Relaxed structures from a DFT study of interstitial As at the 30° Shockley partial in Si (Fd-3m)

They can include metastable forms and reference structures, such as a clean host or a free molecule. Learned potentials proposed many of the starting structures, and made any amorphous part.

The defect in the dipole's cell (AsSi576, charge -1), relaxed in r2SCAN:
577
Lattice="20.5541 -18.8822 0.9265 19.5229 18.8822 -0.7957 0 0 15.3992" pbc="T T T"
Si 11.987 9.041 -0.317
Si 27.565 9.818 -0.274
Si 25.379 6.667 -0.176
Si 25.359 9.016 -0.189
Si 14.226 9.826 -0.206
Si 14.248 12.197 -0.19
Si 16.547 3.536 -0.08
Si 23.218 3.527 -0.06
Si 16.496 5.893 -0.149
Si 23.168 5.88 -0.122
Si 18.722 6.671 -0.121
Si 18.702 9.028 -0.14
Si 20.927 9.807 -0.137
Si 20.937 12.164 -0.112
Si 23.157 12.948 -0.138
Si 16.495 12.962 -0.123
Si 16.556 15.321 -0.056
Si 23.196 15.305 -0.074
Si 21.009 2.74 -0.037
Si 18.803 16.109 -0.027
Si 12.378 -0.41 0.139
Si 18.9 -0.398 0.09
Si 25.444 -0.421 0.139
Si 14.547 0.392 0.071
Si 21.103 0.386 0.076
Si 27.593 0.383 0.08
Si 19.037 -2.752 0.186
Si 12.418 -2.779 0.264
Si 25.714 -2.769 0.272
Si 28.071 -6.675 0.416
Si 10.285 -6.039 0.428
Si 10.282 -3.73 0.431
Si 30.29 -3.45 0.444
Si 8.046 -6.732 0.547
Si 30.302 -5.837 0.524
Si 5.879 -2.774 0.664
Si 32.56 -2.692 0.796
Si 5.961 -0.393 0.842
Si 3.799 0.409 0.93
Si 39.574 -0.407 1.056
Si 37.388 0.399 1.103
Si 32.826 -0.363 1.239
Si 4.07 2.764 1.156
Si 6.336 3.531 1.24
Si 6.377 5.895 1.319
Si 33.115 3.597 1.414
Si 33.127 5.935 1.464
Si 8.626 6.649 1.522
Si 30.905 2.849 1.626
Si 28.698 6.699 1.589
Si 28.684 9.039 1.619
Si 10.872 9.844 1.586
Si 9.191 -0.626 1.71
Si 10.95 2.697 1.681
Si 13.133 5.887 1.682
Si 26.497 5.887 1.737
Si 15.351 9.04 1.733
Si 24.251 9.797 1.746
Si 13.172 3.522 1.764
Si 26.541 3.533 1.79
Si 19.837 5.882 1.814
Si 15.363 6.677 1.759
Si 22.056 6.663 1.803
Si 22.034 9.016 1.785
Si 17.585 9.815 1.78
Si 24.252 12.146 1.768
Si 17.603 12.174 1.804
Si 19.835 12.955 1.822
Si 17.673 2.746 1.87
Si 24.334 2.739 1.869
Si 19.89 3.528 1.877
Si 19.889 15.312 1.889
Si 22.116 16.107 1.874
Si 15.588 -0.399 2.046
Si 22.189 -0.408 2.03
Si 28.798 -0.393 1.969
Si 11.247 0.37 2.035
Si 17.791 0.393 2.014
Si 24.365 0.385 2.03
Si 17.972 -16.113 2.079
Si 20.195 -15.318 2.067
Si 20.241 -12.962 2.143
Si 20.157 -3.542 2.125
Si 15.717 -2.754 2.131
Si 22.368 -2.76 2.137
Si 15.815 -12.164 2.191
Si 22.469 -12.179 2.164
Si 15.814 -9.815 2.222
Si 22.481 -9.821 2.197
Si 18.028 -9.031 2.189
Si 24.712 -9.043 2.248
Si 18.002 -6.679 2.181
Si 24.696 -6.682 2.231
Si 13.564 -5.91 2.238
Si 20.216 -5.896 2.176
Si 13.521 -3.555 2.19
Si 26.879 -3.533 2.233
Si 30.878 0.597 2.242
Si 11.382 -9.075 2.337
Si 26.926 -5.894 2.311
Si 9.17 -2.886 2.321
Si 29.105 -2.718 2.314
Si 29.198 -9.852 2.409
Si 11.37 -6.735 2.363
Si 31.442 -6.658 2.47
Si 6.941 -5.96 2.492
Si 6.963 -3.621 2.538
Si 33.69 -5.892 2.655
Si 33.726 -3.525 2.703
Si 7.267 0.366 2.689
Si 36.003 -2.77 2.8
Si 2.735 -0.407 2.849
Si 0.548 0.399 2.896
Si 36.296 -0.415 3.012
Si 34.128 0.382 3.1
Si 7.483 2.707 3.147
Si 34.204 2.759 3.291
Si 32.023 6.708 3.41
Si 9.75 3.436 3.537
Si 29.794 3.703 3.522
Si 9.754 5.828 3.48
Si 29.783 6.012 3.529
Si 11.99 9.035 3.538
Si 11.987 6.655 3.583
Si 14.227 9.822 3.648
Si 27.58 9.802 3.573
Si 14.313 2.741 3.733
Si 27.651 2.762 3.717
Si 16.489 5.89 3.702
Si 23.175 5.883 3.729
Si 18.717 6.669 3.73
Si 25.389 6.669 3.671
Si 18.702 9.026 3.708
Si 25.364 9.019 3.66
Si 20.927 9.808 3.712
Si 14.247 12.191 3.666
Si 20.943 12.165 3.735
Si 23.167 12.95 3.708
Si 16.492 12.959 3.732
Si 21.015 2.743 3.814
Si 16.538 3.531 3.773
Si 23.226 3.529 3.789
Si 16.546 15.319 3.799
Si 23.219 15.308 3.769
Si 18.79 16.108 3.826
Si 18.918 -0.397 3.946
Si 25.51 -0.401 3.948
Si 21.109 0.389 3.944
Si 27.69 0.395 3.874
Si 21.284 -16.114 3.984
Si 16.886 -15.314 4.028
Si 23.524 -15.32 4.014
Si 19.039 -2.751 4.039
Si 12.223 -0.428 4.047
Si 14.433 0.39 3.954
Si 16.916 -12.959 4.098
Si 23.578 -12.961 4.091
Si 19.135 -12.172 4.076
Si 19.14 -9.816 4.11
Si 21.363 -9.034 4.118
Si 21.341 -6.678 4.108
Si 16.892 -5.895 4.106
Si 23.566 -5.899 4.14
Si 16.835 -3.542 4.057
Si 23.511 -3.542 4.08
Si 12.411 -2.775 4.121
Si 25.731 -2.749 4.124
Si 25.819 -12.185 4.161
Si 12.503 -9.842 4.234
Si 25.842 -9.818 4.186
Si 14.706 -9.034 4.157
Si 14.684 -6.684 4.152
Si 28.081 -9.036 4.305
Si 28.087 -6.656 4.261
Si 10.241 -5.919 4.285
Si 10.222 -3.558 4.294
Si 30.336 -3.447 4.294
Si 8.043 -6.733 4.398
Si 30.326 -5.835 4.358
Si 5.922 -2.792 4.504
Si 32.628 -2.728 4.64
Si 6.15 -0.431 4.626
Si 3.949 0.393 4.727
Si 30.928 0.603 4.709
Si 39.512 -0.407 4.935
Si 32.993 -0.398 5.001
Si 37.321 0.396 4.988
Si 4.094 2.757 4.992
Si 6.353 3.523 5.072
Si 33.135 3.608 5.236
Si 6.389 5.892 5.159
Si 33.137 5.945 5.311
Si 30.933 2.858 5.357
Si 8.632 6.653 5.366
Si 10.873 9.852 5.435
Si 10.922 2.683 5.547
Si 13.124 5.876 5.539
Si 28.696 6.714 5.494
Si 28.684 9.052 5.496
Si 13.156 3.508 5.621
Si 26.543 3.542 5.644
Si 26.497 5.895 5.594
Si 15.357 6.668 5.611
Si 15.351 9.031 5.584
Si 22.033 9.017 5.635
Si 17.586 9.809 5.63
Si 24.249 9.796 5.595
Si 24.247 12.145 5.622
Si 28.988 -0.352 5.727
Si 17.677 2.75 5.718
Si 24.342 2.743 5.722
Si 19.894 3.531 5.726
Si 19.839 5.886 5.663
Si 22.057 6.665 5.652
Si 17.608 12.168 5.651
Si 19.84 12.953 5.667
Si 19.9 15.31 5.729
Si 22.13 16.108 5.711
Si 17.805 0.396 5.846
Si 17.962 -16.116 5.935
Si 20.189 -15.317 5.922
Si 15.615 -0.399 5.858
Si 22.238 -0.401 5.878
Si 24.438 0.39 5.868
Si 20.237 -12.959 5.994
Si 15.824 -12.157 6.037
Si 22.466 -12.171 6.016
Si 22.485 -9.812 6.047
Si 18.033 -9.026 6.04
Si 18.006 -6.673 6.033
Si 20.223 -5.891 6.027
Si 13.525 -3.557 6.04
Si 20.164 -3.536 5.974
Si 15.72 -2.753 5.974
Si 22.38 -2.754 5.986
Si 11.089 0.35 5.987
Si 15.818 -9.809 6.072
Si 24.718 -9.031 6.099
Si 24.71 -6.667 6.079
Si 13.568 -5.91 6.081
Si 26.914 -3.507 6.079
Si 29.153 -2.686 6.149
Si 11.383 -9.072 6.164
Si 11.373 -6.735 6.165
Si 26.945 -5.875 6.158
Si 29.2 -9.846 6.256
Si 31.442 -6.647 6.325
Si 6.933 -5.96 6.345
Si 9.142 -2.875 6.3
Si 6.943 -3.623 6.416
Si 33.691 -5.891 6.513
Si 33.732 -3.524 6.584
Si 2.809 -0.406 6.633
Si 7.099 0.396 6.644
Si 36 -2.763 6.661
Si 0.626 0.401 6.685
Si 36.187 -0.399 6.9
Si 9.145 -0.623 6.958
Si 33.982 0.421 6.998
Si 7.453 2.727 7.017
Si 34.17 2.783 7.144
Si 9.746 5.837 7.334
Si 32.029 6.715 7.259
Si 9.734 3.447 7.393
Si 29.858 3.542 7.365
Si 29.83 5.903 7.376
Si 11.981 6.662 7.434
Si 11.987 9.044 7.39
Si 27.562 9.826 7.423
Si 25.38 6.671 7.523
Si 25.358 9.019 7.51
Si 14.23 9.82 7.497
Si 14.254 12.188 7.517
Si 14.327 2.741 7.58
Si 27.664 2.766 7.565
Si 16.545 3.539 7.622
Si 23.228 3.528 7.641
Si 16.494 5.895 7.553
Si 23.17 5.882 7.579
Si 18.72 6.673 7.58
Si 18.702 9.029 7.561
Si 20.927 9.809 7.564
Si 20.936 12.165 7.589
Si 23.157 12.949 7.561
Si 16.501 12.957 7.576
Si 16.567 15.316 7.642
Si 23.195 15.305 7.625
Si 27.852 0.42 7.675
Si 21.017 2.742 7.663
Si 18.812 16.109 7.666
Si 21.305 -16.113 7.821
Si 12.372 -0.41 7.843
Si 18.91 -0.395 7.795
Si 25.636 -0.391 7.767
Si 14.54 0.393 7.776
Si 21.117 0.388 7.784
Si 16.872 -15.316 7.88
Si 23.541 -15.319 7.851
Si 16.912 -12.959 7.949
Si 23.587 -12.96 7.933
Si 19.133 -12.172 7.927
Si 16.832 -3.536 7.907
Si 23.527 -3.532 7.925
Si 19.038 -2.749 7.886
Si 25.827 -12.188 8.004
Si 19.144 -9.815 7.959
Si 25.846 -9.818 8.033
Si 14.703 -9.033 8.007
Si 21.367 -9.03 7.968
Si 14.676 -6.684 8.004
Si 21.351 -6.672 7.956
Si 16.886 -5.89 7.956
Si 23.577 -5.89 7.989
Si 12.416 -2.778 7.964
Si 25.754 -2.743 7.969
Si 12.49 -9.821 8.084
Si 28.087 -6.649 8.115
Si 10.284 -6.037 8.128
Si 10.28 -3.729 8.131
Si 28.083 -9.032 8.154
Si 8.043 -6.726 8.245
Si 30.323 -5.821 8.214
Si 30.331 -3.428 8.158
Si 5.879 -2.773 8.362
Si 32.615 -2.713 8.515
Si 5.961 -0.392 8.54
Si 3.8 0.411 8.626
Si 39.613 -0.409 8.726
Si 37.441 0.401 8.755
Si 32.883 -0.373 8.933
Si 4.071 2.766 8.853
Si 6.337 3.533 8.938
Si 6.379 5.898 9.017
Si 33.128 3.61 9.112
Si 33.135 5.948 9.164
Si 8.626 6.656 9.22
Si 30.92 2.865 9.329
Si 28.697 6.727 9.293
Si 28.682 9.062 9.318
Si 10.87 9.863 9.288
Si 9.187 -0.626 9.413
Si 10.949 2.698 9.381
Si 13.132 5.888 9.384
Si 26.503 5.899 9.435
Si 15.351 9.04 9.438
Si 24.251 9.798 9.446
Si 13.171 3.524 9.466
Si 26.554 3.547 9.496
Si 19.838 5.884 9.514
Si 15.363 6.677 9.462
Si 22.057 6.665 9.503
Si 22.034 9.018 9.485
Si 17.585 9.816 9.482
Si 24.251 12.147 9.469
Si 17.603 12.175 9.508
Si 19.835 12.956 9.523
Si 17.675 2.748 9.568
Si 24.355 2.743 9.567
Si 19.893 3.529 9.575
Si 19.889 15.314 9.59
Si 22.116 16.108 9.574
Si 15.589 -0.398 9.745
Si 22.276 -0.398 9.701
Si 28.858 -0.374 9.682
Si 11.242 0.371 9.738
Si 17.792 0.394 9.711
Si 24.489 0.388 9.683
Si 17.989 -16.114 9.769
Si 20.208 -15.315 9.76
Si 20.247 -12.958 9.839
Si 20.169 -3.533 9.818
Si 15.718 -2.752 9.83
Si 22.386 -2.753 9.829
Si 15.824 -12.156 9.89
Si 22.475 -12.174 9.861
Si 15.819 -9.808 9.92
Si 22.487 -9.815 9.895
Si 18.034 -9.024 9.886
Si 24.718 -9.035 9.947
Si 18.01 -6.672 9.877
Si 24.706 -6.673 9.93
Si 13.565 -5.905 9.938
Si 20.226 -5.888 9.872
Si 13.521 -3.552 9.89
Si 26.897 -3.519 9.936
Si 30.945 0.589 9.902
Si 11.384 -9.065 10.038
Si 26.937 -5.882 10.014
Si 9.168 -2.886 10.023
Si 29.123 -2.7 10.02
Si 29.199 -9.843 10.108
Si 11.371 -6.728 10.064
Si 31.44 -6.631 10.183
Si 6.94 -5.958 10.192
Si 6.96 -3.619 10.239
Si 33.697 -5.888 10.359
Si 33.743 -3.522 10.438
Si 7.26 0.367 10.392
Si 36.023 -2.767 10.496
Si 2.735 -0.406 10.545
Si 0.55 0.401 10.589
Si 36.408 -0.424 10.663
Si 34.288 0.409 10.702
Si 7.48 2.708 10.847
Si 34.244 2.776 10.972
Si 32.032 6.718 11.112
Si 9.748 3.438 11.237
Si 29.799 3.737 11.206
Si 9.752 5.831 11.179
Si 29.787 6.038 11.223
Si 11.987 9.043 11.238
Si 11.985 6.66 11.281
Si 27.578 9.808 11.276
Si 14.314 2.74 11.431
Si 27.664 2.793 11.426
Si 16.49 5.89 11.402
Si 23.178 5.881 11.425
Si 18.717 6.669 11.43
Si 25.39 6.672 11.371
Si 18.702 9.027 11.409
Si 25.365 9.021 11.36
Si 14.225 9.827 11.351
Si 20.927 9.809 11.413
Si 14.244 12.198 11.374
Si 20.942 12.167 11.436
Si 16.49 12.964 11.434
Si 23.166 12.951 11.41
Si 21.022 2.743 11.509
Si 16.539 3.531 11.472
Si 23.231 3.527 11.485
Si 16.547 15.324 11.506
Si 23.216 15.309 11.471
Si 18.791 16.111 11.528
Si 18.943 -0.395 11.626
Si 21.145 0.389 11.611
Si 27.748 0.435 11.59
Si 21.286 -16.113 11.681
Si 16.914 -15.3 11.717
Si 23.526 -15.319 11.712
Si 19.047 -2.749 11.732
Si 12.223 -0.428 11.746
Si 25.562 -0.391 11.658
Si 14.433 0.389 11.652
Si 23.579 -12.96 11.79
Si 16.931 -12.947 11.794
Si 19.146 -12.165 11.773
Si 19.146 -9.809 11.808
Si 21.367 -9.03 11.816
Si 21.345 -6.673 11.805
Si 16.897 -5.891 11.804
Si 23.569 -5.896 11.839
Si 16.841 -3.538 11.754
Si 23.516 -3.536 11.775
Si 12.411 -2.775 11.821
Si 25.736 -2.749 11.827
Si 25.82 -12.183 11.859
Si 12.508 -9.834 11.933
Si 25.842 -9.815 11.886
Si 14.711 -9.027 11.855
Si 14.688 -6.679 11.85
Si 28.083 -9.026 12.005
Si 28.087 -6.644 11.97
Si 10.241 -5.918 11.986
Si 10.222 -3.557 11.995
Si 30.328 -3.381 12.021
Si 8.042 -6.728 12.099
Si 30.323 -5.787 12.071
Si 5.92 -2.792 12.206
Si 32.631 -2.65 12.34
Si 6.14 -0.43 12.33
Si 31.266 0.742 12.285
Si 3.935 0.393 12.434
Si 33.235 -0.357 12.609
Si 39.521 -0.403 12.635
Si 37.334 0.399 12.686
Si 4.088 2.757 12.694
Si 6.35 3.523 12.772
Si 33.172 3.632 12.925
Si 6.386 5.891 12.859
Si 30.972 2.923 13.02
Si 33.161 5.962 13.008
Si 8.63 6.654 13.065
Si 10.869 9.861 13.133
Si 10.922 2.684 13.245
Si 13.123 5.876 13.236
Si 28.695 6.712 13.195
Si 28.684 9.049 13.194
Si 13.156 3.508 13.319
Si 26.496 5.895 13.294
Si 15.357 6.669 13.311
Si 22.058 6.663 13.349
Si 15.35 9.033 13.284
Si 22.034 9.016 13.333
Si 17.585 9.811 13.33
Si 24.25 9.795 13.295
Si 24.247 12.144 13.323
Si 17.679 2.748 13.414
Si 24.336 2.743 13.422
Si 19.895 3.529 13.421
Si 26.535 3.543 13.353
Si 19.84 5.883 13.36
Si 17.606 12.171 13.353
Si 19.838 12.955 13.369
Si 19.896 15.313 13.433
Si 22.125 16.108 13.415
Si 15.624 -0.4 13.549
Si 17.818 0.394 13.531
Si 17.965 -16.114 13.634
Si 20.189 -15.32 13.621
Si 28.606 -0.477 13.609
Si 22.228 -0.403 13.564
Si 24.421 0.388 13.559
Si 20.233 -12.965 13.694
Si 22.459 -12.184 13.715
Si 15.841 -12.141 13.735
Si 22.471 -9.83 13.746
Si 18.039 -9.019 13.739
Si 18.009 -6.669 13.732
Si 20.224 -5.889 13.725
Si 13.528 -3.558 13.739
Si 20.165 -3.535 13.671
Si 15.724 -2.754 13.671
Si 22.379 -2.756 13.683
Si 11.09 0.351 13.686
Si 15.827 -9.798 13.77
Si 24.698 -9.059 13.798
Si 24.677 -6.708 13.781
Si 13.57 -5.911 13.78
Si 26.847 -3.593 13.782
Si 11.384 -9.075 13.864
Si 11.375 -6.737 13.865
Si 26.898 -5.938 13.868
Si 29.045 -2.749 13.866
Si 29.199 -9.845 13.955
Si 31.433 -6.635 14.029
Si 6.934 -5.962 14.047
Si 9.143 -2.875 14
Si 6.943 -3.624 14.118
Si 33.679 -5.865 14.212
Si 33.713 -3.491 14.28
Si 2.791 -0.405 14.346
Si 7.098 0.395 14.345
Si 35.989 -2.752 14.363
As 30.742 -0.131 14.397
Si 0.601 0.399 14.407
Si 36.203 -0.392 14.607
Si 9.145 -0.623 14.655
Si 34.011 0.432 14.717
Si 7.451 2.726 14.717
Si 34.173 2.79 14.847
Si 29.85 3.481 15.046
Si 9.745 5.836 15.032
Si 32.018 6.694 14.955
Si 9.733 3.447 15.092
Si 29.819 5.861 15.065
Si 11.982 6.66 15.13
Si 14.328 2.74 15.277
Si 27.641 2.726 15.264
Si 21.295 -16.115 15.527
Si 16.871 -15.313 15.58
Si 23.534 -15.325 15.554
Si 16.912 -12.958 15.65
Si 23.58 -12.967 15.635
Si 19.132 -12.175 15.628
Si 23.499 -3.553 15.632
Si 16.831 -3.539 15.607
Si 25.821 -12.197 15.705
Si 19.139 -9.819 15.66
Si 25.837 -9.83 15.733
Si 14.699 -9.041 15.706
Si 21.36 -9.039 15.669
Si 14.674 -6.689 15.704
Si 21.336 -6.684 15.658
Si 16.884 -5.894 15.656
Si 23.558 -5.908 15.69
Si 12.486 -9.838 15.783
Si 28.075 -9.048 15.856
